| crystal | space group | theory | shear modulus (Hill average) [GPa] | Young's modulus (Hill average) [GPa] | highest zone-centre vibration of the computed cell [cm⁻¹] | energy of mixing from TlCdInBr6 and TlCdInI6 in the P312 structure [meV/atom] | Poisson's ratio (Hill average) | longitudinal speed of sound in a polycrystal [km/s] |
|---|---|---|---|---|---|---|---|---|
| Br3 Cd1 I3 In1 Tl1 | P1 | MACE-MPA-0 (machine-learned potential) | 5.03 | 13.43 | 158.3 | -4.213 | 0.336 | 2.058 |